{"compound": "Si(001)-2×1 with all other surface sites capped by H", "system": "band of the symmetric Si-H stretch of SiH3 bonded to Ge (mixed with the antisymmetric Si-H stretch of SiH3 bonded to Si; 2 modes per cell) at the reacting site after the step Si2H6(g) → SiH3* + SiH3* (at neighbouring atoms of two dimers in one row (bare Si and bare Ge)), 2.4 nm² cell", "method": "rev-vdW-DF2", "remark": "not checked against measurements; the product may have lower forms", "infrared intensity (per cell, field normal to the surface) [km/mol]": 26}
{"compound": "β-Si3N4(0001) with 6.0 NH2 and 6.0 NH per nm²", "system": "band of the umbrella of CH3 bonded to C (mixed with the wag of CH2 bonded to C and N; 4 modes per cell) at the reacting site after the step N-H* + Hf(NEtMe)4 → N-Hf(NEtMe)3* + HNEtMe, 1.5 nm² cell", "method": "rev-vdW-DF2", "remark": "not checked against measurements; the product may have lower forms", "infrared intensity (per cell, field normal to the surface) [km/mol]": 9.1}